rev-vdW-DF2//r2SCAN+rVV10 run on H-covered Ge(100) at 9.4 H atoms/nm², starting from the clean p(2×2) buckled-dimer surface, removal of one surface atom as GeH2(g), 1.28 nm^2 surface supercell (remark: not checked against measurements; a rebuilt layer, which a real surface needn't reach; an upper bound) finished: removal energy (at the easiest site found, with any ligands taken from the surface) = 3.30 eV